At the derived from HSE06, and from the study of doping limits (r²SCAN, against HSE06's band edges) level, orthorhombic CaSn₂O₅ (Cmcm) shows a span between the two doping limits of 2.37 eV.
According to derived from HSE06, and from the study of doping limits (r²SCAN+rVV10, against HSE06's band edges), orthorhombic Cu₂CdGeTe₂S₂ (Fmm2) has a span between the two doping limits of 0.62 eV.
At the derived from HSE06, and from the study of doping limits (r²SCAN, against HSE06's band edges) level, RhPSe (P213) shows a span between the two doping limits of 1.55 eV.
At the derived from HSE06, and from the study of doping limits (r²SCAN, against HSE06's band edges) level, tetragonal S12A7 (I4̄) shows a span between the two doping limits of 2.07 eV.
At the derived from HSE06, and from the study of doping limits (r²SCAN+rVV10, against HSE06's band edges) level, rhombohedral HgGaSbTe (R3m) shows a span between the two doping limits of 0.38 eV.
According to derived from HSE06, and from the study of doping limits (r²SCAN+rVV10, against HSE06's band edges), tetradymite-type Sb₂Te₂Se has a span between the two doping limits of 0.87 eV.
According to derived from HSE06, and from the study of doping limits (r²SCAN, against HSE06's band edges), Lu2Sn2O7 (Fd-3m) has a span between the two doping limits of 2.87 eV.
According to derived from HSE06, and from the study of doping limits (r²SCAN, against HSE06's band edges), orthorhombic CdInPSe (Pmn2₁) has a span between the two doping limits of 1.42 eV.